Formula  Space group  Case  Theory  Electron affinity (EA) [eV]
SrB4S7  Pmn21  (010) surface, ending in 2 S over SrB2S, from the bulk band edges  r2SCAN meta-GGA  2.60